1. Nb₂Ba₄O₉ [P6₃/m, No. 176], N interstitial: DFT-r2SCAN (remark: with one O atom pushed out of its site) binding energy of one added N atom -2.93 eV, volume that one added N atom takes up 4.8 Å³
2. petedunnite (CaZnSi2O6) [C2/c]: DFT-r2SCAN density 3.85 g/cm³, energy above competing phases 9 meV/atom, cohesive energy 5.85 eV/atom
3. PdFe₇Se₁₆ [R3̄, No. 148], (011̄2) facet: DFT-r2SCAN surface energy 0.7 J/m2
4. Ti2Pd9Tl [P4/mmm]: DFT-r2SCAN formation energy -0.5 eV/atom
5. Ni₄Mo₄NbP₄ [I4/m, No. 87], (301) facet: RPBE (remark: on (301), C next to Mo and Nb, O to Nb) barrier to splitting gaseous CO in RPBE 0.19 eV, barrier to splitting adsorbed CO in RPBE 1.74 eV, transition-state energy for splitting CO in RPBE 0.19 eV, energy of CO's fragments side by side in RPBE -1.10 eV
6. V₂PdO₆ [P4₂/mnm, No. 136]: r²SCAN+U+rVV10 formation energy -1.9 eV/atom
7. Zn₄MgS₅ [I4̄, No. 82]: DFT-r2SCAN volume 20 Å³/atom
8. Ba2Pd17 [R-3m]: DFT-r2SCAN density 10.32 g/cm³, energy above competing phases 23 meV/atom, cohesive energy 4.09 eV/atom, states at Fermi level 1.21 per eV per atom